Calculations on δ-Ga3Ni5 with DFT (r2SCAN) yield a resistivity rise at 300 K of 0.37 % per K, a resistivity at 77 K of 2.0 μΩ cm, a resistivity of 8nm wire along best of three axes at 300 K of 27 μΩ cm, a current weighted mean free path at 300 K of 11 nm, a Drude lifetime at 300 K of 21 fs and an electronic thermal conductivity by Wiedemann Franz at 300 K of 53 W/(m K).

With DFT (r2SCAN), we obtain for CsCl-type MgDy a resistivity rise at 300 K of 0.35 % per K, a resistivity at 77 K of 8.3 μΩ cm, a resistivity of 8nm wire along best of three axes at 300 K of 58 μΩ cm, a current weighted mean free path at 300 K of 2.9 nm, a Drude lifetime at 300 K of 6.8 fs and an electronic thermal conductivity by Wiedemann Franz at 300 K of 17 W/(m K).

With DFT (r2SCAN), we obtain for Hf3Te2 in I4/mmm a resistivity rise at 300 K of 0.34 % per K, a resistivity at 77 K of 13 μΩ cm, a resistivity of 8nm wire along best of three axes at 300 K of 61 μΩ cm, a current weighted mean free path at 300 K of 5.5 nm, a Drude lifetime at 300 K of 8.9 fs and an electronic thermal conductivity by Wiedemann Franz at 300 K of 12 W/(m K).

With PBEsol + spin-orbit coupling, we obtain for AgHf in P4/nmm a resistivity rise at 300 K of 0.35 % per K, a resistivity at 77 K of 2.9 μΩ cm, a resistivity of 8nm wire along best of three axes at 300 K of 27 μΩ cm, a current weighted mean free path at 300 K of 9.1 nm, a Drude lifetime at 300 K of 16 fs and an electronic thermal conductivity by Wiedemann Franz at 300 K of 49 W/(m K).